Simulation summary

According to r²SCAN+rVV10, a rearranged form of bare monoclinic HfO2(001), after replacing 8.5 O per nm² by S (1.05 nm² cell) (remark: a rebuilt layer, which a real surface needn't reach) has a shift of the vacuum level from the unmodified surface (against the potential deep in the slab) of 0.91 eV.
According to rev-vdW-DF2//r²SCAN+rVV10, AlN(0001) having three Al–NH₂ and one Al–NH₃ per four top-layer Al atoms, with 9.0 Al–NH₂ per nm² then converted to Al–Br (1.00 nm² cell) (remark: a rebuilt layer, which a real surface needn't reach; the polar slab has an unscreened field) has a shift of the vacuum level from the unmodified surface (against the potential deep in the slab) of 2.40 eV.
According to rev-vdW-DF2//r²SCAN+rVV10, hydroxylated rutile SnO2(110), with 4.7 terminal OH and 4.7 bridging OH per nm², after adsorbing 6.2 HF per nm² (1.29 nm² cell) (remark: sensitive to the slab's thickness) has a shift of the vacuum level from the unmodified surface (against the potential deep in the slab) of 0.37 eV.
At the r²SCAN+rVV10 level, the Si₀.₅Ge₀.₅(100)-(2×1):Cl surface (one Cl on each dimer atom) with 13.1 O per nm² then adsorbed (1.23 nm² cell) (remark: a rebuilt layer, which a real surface needn't reach; one random arrangement of the alloy; this method missed its lab check on level shifts) shows a shift of the vacuum level from the unmodified surface (against the potential deep in the slab) of -0.65 eV.
According to HSE06//r²SCAN+rVV10, TiO₂(110) (rutile, initially clean) + 0.9 HBr(ads) per nm² (1.15 nm² cell) (remark: sensitive to the slab's thickness) has a shift of the vacuum level from the unmodified surface (against the potential deep in the slab) of 0.15 eV.
At the HSE06//r²SCAN+rVV10 level, the hydroxylated (101) surface of α-cristobalite SiO₂, initially with 4.9 single silanol groups nm⁻², after adsorbing 1.2 HF nm⁻² (1.63 nm² cell) shows a shift of the vacuum level from the unmodified surface (against the potential deep in the slab) of 0.32 eV.
At the rev-vdW-DF2//r²SCAN+rVV10 level, β-Si3N4(0001) with 6.0 NH2 and 6.0 NH per nm², after replacing 4.0 NH2 per nm² by Cl (1.50 nm² cell) shows a shift of the vacuum level from the unmodified surface (against the potential deep in the slab) of 1.52 eV.
At the HSE06//r²SCAN+rVV10 level, hydroxylated wz-ZnO(0001) with a bridging OH density of 5.6 nm⁻², after 1.8 nm⁻² of the OH were replaced by F (1.08 nm² cell) (remark: the polar slab has an unscreened field) shows a shift of the vacuum level from the unmodified surface (against the potential deep in the slab) of 0.85 eV.
At the RPBE//r²SCAN+rVV10 level, monolayer MoS₂ with 2.9 × 10¹⁴ cm⁻² of adsorbed fluorine (1.40 nm² cell) (remark: a rebuilt layer, which a real surface needn't reach; its electronic state is in doubt) shows a shift of the vacuum level from the unmodified surface (against the potential deep in the slab) of 0.20 eV.
According to HSE06//r²SCAN+rVV10, initially bare Ge(100), with buckled dimers (p(2×2)), after adsorbing 3.1 HCl per nm² (1.28 nm² cell) (remark: r2SCAN+rVV10 missed its lab check on level shifts) has a shift of the vacuum level from the unmodified surface (against the potential deep in the slab) of 0.95 eV.
According to r²SCAN+rVV10, initially bare a-InGaZnO₄ with 7.7 HCl adsorbed per nm² (1.16 nm² cell) (remark: a rebuilt layer, which a real surface needn't reach; one patch of a glass that a learned potential made) has a shift of the vacuum level from the unmodified surface (against the potential deep in the slab) of 0.03 eV.
According to HSE06//r²SCAN+rVV10, the initially clean (0001) facet of α-phase Al₂O₃ with HCl adsorbed to a surface density of 2.9 × 10¹⁴ molecules/cm² (1.37 nm² cell) has a shift of the vacuum level from the unmodified surface (against the potential deep in the slab) of 2.09 eV.
According to RPBE//r²SCAN+rVV10, initially bare Si(100), with buckled dimers (p(2×2)), after adsorbing 8.5 Br per nm² (1.18 nm² cell) (remark: a rebuilt layer, which a real surface needn't reach; r2SCAN+rVV10 missed its lab check on level shifts) has a shift of the vacuum level from the unmodified surface (against the potential deep in the slab) of 0.42 eV.
According to RPBE//r²SCAN+rVV10, hydroxylated β-Ga2O3(010), with 5.8 terminal OH and 5.8 bridging OH per nm², after replacing 11.6 OH per nm² by F (1.37 nm² cell) (remark: a rebuilt layer, which a real surface needn't reach) has a shift of the vacuum level from the unmodified surface (against the potential deep in the slab) of 2.62 eV.
At the rev-vdW-DF2//r²SCAN+rVV10 level, HCl-modified GaN(0001) (3.8 HCl adsorbed per nm², top Ga initially 75% OH-capped and 25% H₂O-capped) (1.05 nm² cell) (remark: a rebuilt layer, which a real surface needn't reach; the polar slab has an unscreened field; the starting surface has a lower form) shows a shift of the vacuum level from the unmodified surface (against the potential deep in the slab) of 1.49 eV.
At the rev-vdW-DF2//r²SCAN+rVV10 level, the (111) surface of cubic bixbyite Y₂O₃, initially clean, following adsorption of 3.1 HF nm⁻² (1.94 nm² cell) shows a shift of the vacuum level from the unmodified surface (against the potential deep in the slab) of -0.76 eV.
At the rev-vdW-DF2//r²SCAN+rVV10 level, the surface formed by adsorbing HBr on bare InP(110) at an areal density of 6.1 nm⁻² (1.47 nm² cell) (remark: a rebuilt layer, which a real surface needn't reach; r2SCAN+rVV10 missed its lab check on level shifts) shows a shift of the vacuum level from the unmodified surface (against the potential deep in the slab) of 1.48 eV.
According to HSE06//r²SCAN+rVV10, hydroxylated bixbyite In₂O₃(111) [3.4 bridging OH nm⁻², 1.1 OH nm⁻² → Cl] (1.78 nm² cell) has a shift of the vacuum level from the unmodified surface (against the potential deep in the slab) of 0.73 eV.
According to RPBE//r²SCAN+rVV10, initially bare MgO(100), after adsorbing 0.7 HF per nm² (1.41 nm² cell) has a shift of the vacuum level from the unmodified surface (against the potential deep in the slab) of 0.52 eV.
At the RPBE//r²SCAN+rVV10 level, the surface formed by adsorbing HF on bare GaAs(110) at an areal density of 0.7 nm⁻² (1.35 nm² cell) (remark: r2SCAN+rVV10 missed its lab check on level shifts) shows a shift of the vacuum level from the unmodified surface (against the potential deep in the slab) of 0.21 eV.